| formula | case | method | remark | work-function modification Δϕ due to the coating [eV] |
|---|---|---|---|---|
| clean molybdenum (110) surface | ordered monolayer of the thiol C4H10S (R-SH → RS* + ½ H2, R = butyl), surface density 4.09 molecules per nm², 2 in each cell | rev-vdW-DF2 | this kind of calculation missed its lab check; such changes were mostly too negative | -1.94 |
| bare TiN(100) | ordered monolayer of the thiol C12H10S (R-SH → RS* + ½ H2, R = biphenyl-4-yl), 3.2 molecules per nm², 2 per cell | optB88-vdW on rev-vdW-DF2 geometries | this kind of calculation missed its lab check; such changes were mostly too negative; noisy by about 0.05 eV | 0.88 |